We ran DFT (PBEsol) on HfTi2Nb2N5 in R3m (remark: doubtful) and found that its N(E) within ~0.2 eV of EF is 0.384 states/eV per atom.
We ran DFT (PBE) on B20 nickel monosilicide in P2_13 (remark: doubtful: it includes the strain energy of another functional's geometry) and found that its energy per atom referenced to the Pnma structure is 105.0 meV atom⁻¹.
When Tl8TeS3Se4 in P3m1 is calculated with DFT (LDA), the V/N is 29.8 A^3/atom.
When TiS2 (titanium(IV) sulfide) in P-3m1 (on the lattice of SnS2) is calculated with PBE+D3(BJ), the computed smallest valence-to-conduction band gap at the same k-point is 0.272 eV.
We ran rev-vdW-DF2 on Pb2Ga2Te5 in P-3m1 (-2% biaxial strain in the (11-20) plane) and found that its length of lattice vector c is 16.51 Å, its crystallographic density Dx is 7.402 g/cc, its average nearest-neighbour interatomic distance is 2.961 Å, its minimum distance from Te to its nearest neighbors is 2.834 Å, its maximum distance from Te to its first-shell neighbors is 3.220 Å and its relative change in the (11-20) interplanar spacing is 3.285 %.
When Co4HfNbSi4 in Cmmm is calculated with DFT (PBE), the lattice parameter a is 5.210 Å, the unit-cell parameter b is 9.707 Å, the length of lattice vector c is 5.212 Å, the crystallographic density Dx is 7.805 g/cc, the average nearest-neighbour interatomic distance is 2.357 Å and the minimum distance from Hf to its nearest neighbors is 2.851 Å.
We ran DFT (PBE) on Sc3InN4 in C2/m (C2/m order with 42% unlike pairs) and found that its computed bandgap energy is 0.98 eV.
We ran GW (G₀W₀@PBE) on GeSiO4 in Cmmm (+2% uniaxial strain along [100], other dimensions held) and found that its computed bandgap energy is 4.80 eV.
When CsAuAgCl3 in Ama2 is calculated with BLYP, the computed bandgap energy is 2.00 eV.
We ran GFN1-xTB (tight binding) on W2SSe3 in C2/m (+2% biaxial strain in the (100) plane) and found that its strain energy is 9.271 meV atom⁻¹ and its average in-plane stress (σxx + σyy)/2 (tensile > 0) is 3.909 GPa.
When Al2PAs in P3m1 (-2% biaxial strain in the (0001) plane) is calculated with DFT (LDA), the static dielectric constant is 10.8.
When NiSe (nickel(II) selenide) in P4_2/mmc is calculated with WC, the computed bandgap energy is 0.00 eV.